{"formula": "Mg14Rh6IrCu21", "sg": "R-3", "xc": "r2SCAN", "cell volume per atom [Å^3/atom]": 14}
{"formula": "SnLuF7(10-1) slab", "sg": "P21/c, monoclinic", "xc": "r2SCAN", "E_surf [J/m2]": 0.8}